Calculations on a Zn atom (bonded to 3 O; to 4 O without the defect; 2.72 Å from the defect) at interstitial H (charge -1; as H on metal; nearest metals Zn at 1.8 Å, In at 1.9 Å, Zn at 2.7 Å, Ga at 2.7 Å and In at 2.8 Å) in InGaZnO₄ (amorphous, low density, 5.24 g/cm³) with HSE06 on r2SCAN geometries (remark: such values missed their lab check; a learned potential made the glass; usually not the lowest form at this charge; includes a lasting rearrangement of the glass) yield an electric quadrupole interaction constant C_Q(⁶⁷Zn) of 52.6 MHz. With HSE06 on r2SCAN geometries, we obtain for a Zn atom (bonded to 4 O at 1.92 to 2.07 Å) in indium zinc oxide (amorphous, 1 In per 5 Zn) (pristine structure from quench run 2) (remark: such values missed their lab check; a learned potential made the glass) an electric quadrupole interaction constant C_Q(⁶⁷Zn) of 30.2 MHz. Calculations on a Zn atom (bonded to 4 O; 3.43 Å from the defect) at interstitial H (charge -1; as a hydroxyl; nearest metals Zn at 2.3 Å, Zn at 2.3 Å, Zn at 2.5 Å, In at 2.6 Å and Ga at 2.7 Å) in amorphous In-Ga-Zn oxide (In:Ga:Zn = 5:1:6) with LAK on r2SCAN geometries (remark: such values missed their lab check; a learned potential made the glass; it may ionize in a larger cell; metals trap two of the electrons, and in HSE06 such forms are almost never as stable as charge +1; includes a lasting rearrangement of the glass) yield an electric quadrupole interaction constant C_Q(⁶⁷Zn) of 31.6 MHz. With r2SCAN, we obtain for a Zn atom (bonded to 4 O; 3.74 Å from the defect) at interstitial H (charge +1; as a hydroxyl; nearest metals Zn at 2.5 Å, Zn at 2.7 Å, Zn at 2.8 Å, Ga at 2.8 Å and Ga at 3.1 Å) in gallium zinc oxide (amorphous, 1 Ga per 2 Zn) (remark: such values missed their lab check; a learned potential made the glass; includes a lasting rearrangement of the glass) an electric quadrupole interaction constant C_Q(⁶⁷Zn) of 22.4 MHz and an electric field gradient asymmetry parameter of 0.24.